{"compound": "ordered Ba0.5Sr0.25Ca0.25TiO3", "space_group": "I4mm", "method": "WC", "remark": "doubtful: it includes the strain energy of another functional's geometry", "energy of mixing from BaSrTi2O6 and BaCaTi2O6 in the P4mm structure [meV/atom]": 0.610}
{"compound": "(010)-oriented IrSbAs surface", "space_group": "P21/c", "system": "film thickness 9.5 Å", "method": "r²SCAN+D3(BJ)-ATM", "work function [eV]": 4.88}
{"compound": "In2Ga4P5As", "space_group": "R3", "system": "N substituting for P (next to 4 Ga), 1 in 10", "method": "PBEsol+D3(BJ)", "calculated gap between filled and empty levels [eV]": 0.000}
{"compound": "(110)-oriented FeNi3P2 surface", "space_group": "C2/c", "system": "film thickness 13.5 Å", "method": "r²SCAN", "density of states within about 0.2 eV of the Fermi level [states/eV per atom]": 0.413}
{"compound": "PtPd2In", "space_group": "P4/mmm", "system": "neutral In antisite on the Pt site (In_Pt), 32-atom simulation cell", "method": "TM", "density of states within about 0.4 eV of the Fermi level [states/eV per atom]": 0.635}
{"compound": "MoTlOCl4", "system": "P on the O site (P_O) in a sheet, 1 of 4 replaced", "method": "LDA", "ionization energy [eV]": 6.11}
{"compound": "ordered Cs0.5K1.5TeCl4I2", "space_group": "P-4m2", "method": "TASK", "median energy of the optical transitions [eV]": 5.491}
{"compound": "Ga5Al2As4Sb3", "space_group": "Cm", "system": "Te on the As site (Te_As) (site 4 of 4), 1 of 12 replaced", "method": "PET-OMat-S (machine-learned potential)", "substitution energy [eV]": 0.42}
{"compound": "ordered ZnS0.375Te0.625", "space_group": "Pm", "system": "neutral vacant Zn site (Va_Zn) (site 8 of 8), 32-atom simulation cell", "method": "r²SCAN", "remark": "doubtful: the moment doesn't fit the electron count, so bands are partly filled on this k-mesh", "net spin moment of the cell [μB]": 0.563, "largest spin moment on one atom [μB]": 0.163}
{"compound": "SrLa3Al8", "space_group": "Cm", "system": "neutral La-on-Al antisite (site 1 of 4), 36-atom cell, from the pure elements", "method": "PET-MAD-S 1.6 (machine-learned potential)", "formation energy [eV]": 1.73}
{"compound": "Li2Ba2ZrS5", "space_group": "C2/m", "system": "Zn on the Li site (Zn_Li), 1 of 6 replaced", "method": "vdW-DF3-opt1", "substitution energy [eV]": 1.20}
{"compound": "EuFe4Al8", "space_group": "I4/mmm", "system": "neutral O at an interstitial site (O_i), 26-atom simulation cell", "method": "PBEsol", "largest shift of a host atom [Å]": 0.340}
{"compound": "(001)-oriented ScNiP surface", "space_group": "Pnma", "system": "film thickness 3.5 Å", "method": "WC", "remark": "doubtful: it includes the strain energy of another functional's geometry", "surface energy [J/m²]": 2.11}
{"compound": "W3VS7Te", "space_group": "P3m1", "system": "neutral vacant S site (Va_S) (site 4 of 7), vs. pure elements, 36 atoms/cell", "method": "r²SCAN+D3(BJ)", "formation energy [eV]": 3.70}
{"compound": "(100)-oriented Fe5Ga surface", "space_group": "C2/m", "system": "film thickness 10.3 Å", "method": "HSE06", "work function [eV]": 3.76}
{"compound": "SrCa3Zn", "space_group": "Cm", "method": "HSE06", "density of states within about 0.4 eV of the Fermi level [states/eV per atom]": 0.858}
{"compound": "ordered W0.75Mo0.25SeTe", "space_group": "P-6m2", "method": "r²SCAN0", "calculated widest gap near the Fermi level [eV]": 1.419, "calculated gap between filled and empty levels [eV]": 1.419}
{"compound": "Cr4AgZnSe8", "space_group": "I-4m2", "system": "I on the Se site (I_Se) (next to 1 Ag and 3 Cr), 1 of 16 replaced", "method": "r²SCAN+rVV10", "density of states within about 0.4 eV of the Fermi level [states/eV per atom]": 0.241, "spin polarisation near the Fermi level [%]": 53.73, "net spin moment of the cell [μB]": 23.13, "largest spin moment on one atom [μB]": 3.054}
{"compound": "ordered Cd0.25Zn0.75Se0.75Te0.25", "space_group": "R3m", "method": "PET-OMAD-S (machine-learned potential)", "elastic constant C44 [GPa]": 19.61, "highest zone-centre vibration of the computed cell [cm⁻¹]": 201.7, "Poisson's ratio (Hill average)": 0.317, "longitudinal speed of sound in a polycrystal [km/s]": 3.947, "transverse speed of sound in a polycrystal [km/s]": 2.044, "elastic Debye temperature [K]": 232.6}
{"compound": "barium cobaltite (BaCoO3)", "space_group": "Cmcm", "system": "(100) surface, film thickness 8.5 Å", "method": "vdW-DF-C09", "density of states within about 0.2 eV of the Fermi level [states/eV per atom]": 0.819, "spin polarisation near the Fermi level [%]": -41.50, "largest spin moment on one atom [μB]": 1.404}
{"compound": "Nb12CuPb3", "space_group": "Fm-3", "method": "rVV10", "density of states within about 0.4 eV of the Fermi level [states/eV per atom]": 1.302, "energy of mixing from Nb3Cu and Nb3Pb in the Pm-3n structure [meV/atom]": 29.01}
{"compound": "Ag2PbTe3", "space_group": "Cm", "method": "AM05", "density of states within about 0.4 eV of the Fermi level [states/eV per atom]": 0.484}
{"compound": "Ti6C3O2", "space_group": "C2/m", "method": "MACE-MPA-0 (machine-learned potential)", "bulk modulus [GPa]": 209}
{"compound": "(10-11)-oriented InSnBr3 surface", "space_group": "R-3", "system": "film thickness 12.8 Å", "method": "WC", "calculated smallest direct gap [eV]": 1.904}
{"compound": "ScSbSe2Te", "system": "S on the Te site (S_Te) (next to 3 Sb) in a sheet, 1 of 6 replaced", "method": "vdW-DF3-opt2", "remark": "doubtful: it includes the strain energy of another functional's geometry", "substitution energy [eV]": -0.47}
{"compound": "(110)-oriented Ba4Mg3Ag surface", "space_group": "P4/mmm", "system": "film thickness 8.9 Å", "method": "PBEsol", "work function [eV]": 2.58}
{"compound": "TiV2WN2", "space_group": "Imm2", "system": "(010) surface, 8.4 Å film", "method": "LDA", "work function [eV]": 4.14}
{"compound": "ScSbSeTe2", "system": "Br on the Se site (Br_Se) in a sheet, 1 of 4 replaced", "method": "N12", "substitution energy [eV]": 0.55}
{"compound": "ZrNiB4", "space_group": "Cmmm", "method": "PET-OMat-S (machine-learned potential)", "formation energy [eV per atom]": -0.58}
{"compound": "Sc4AsTe4", "space_group": "C2/m", "system": "neutral vacant Te site (Va_Te) (5-fold site), vs. pure elements, 27 atoms/cell", "method": "r²SCAN+SOC", "remark": "doubtful: it includes the strain energy of another functional's geometry", "formation energy [eV]": 3.75}
{"compound": "(10-10)-oriented Sc2Ir3Ga surface", "space_group": "P-3m1", "system": "film thickness 11.5 Å", "method": "OFR2", "work function [eV]": 3.95}
{"compound": "(010)-oriented ordered Hf0.5Zr0.5WC2 surface", "space_group": "C2/m", "system": "film thickness 7.9 Å", "method": "HSE12s", "calculated band gap [eV]": 0.00}